Formula  Space group  Theory  Remark  Energy relative to the composition-weighted average of SnGeSe4 and SnGeS4 in their P2/m forms [meV atom⁻¹]
ordered Sn0.5Ge0.5Se0.5S1.5  Pm  PET-OMAD-S (machine-learned potential)  doubtful: it includes the strain energy of another functional's geometry  3.622